| Formula | Space group | Functional | Result |
|---|---|---|---|
| Y4Pt3Ga | Pmm2, no. 25 | r²SCAN | unscreened plasma energy of free electrons 3.45 eV; least unscreened plasma energy over polarisations 1.97 eV; lowest plasmon 12.92 eV; plasmonic quality −ε1/ε2 at 633 nm 0.36; sunlight absorbed by an opaque piece 42 %; daylight through a 10 nm film 35 % |
| TaAgAl | P21/m, no. 11 | r²SCAN | unscreened plasma energy of free electrons 4.38 eV; least unscreened plasma energy over polarisations 3.85 eV; lowest plasmon 15.85 eV; sunlight absorbed by an opaque piece 46 %; daylight through a 10 nm film 19 %; width of hyperbolic range 0.00 eV |
| LaWMoSi2C | Pmmm | r²SCAN | unscreened plasma energy of free electrons 3.91 eV; least unscreened plasma energy over polarisations 3.47 eV; lowest plasmon 16.53 eV; sunlight absorbed by an opaque piece 47 %; daylight through a 10 nm film 23 %; width of hyperbolic range 0.00 eV |
| ZnGa3Al4 | Pmna, no. 53 | r²SCAN | unscreened plasma energy of free electrons 10.00 eV; lowest plasmon 14.79 eV; plasmonic quality −ε1/ε2 at 633 nm 2.7; sunlight absorbed by an opaque piece 8 %; daylight through a 10 nm film 8 %; width of hyperbolic range 0.00 eV |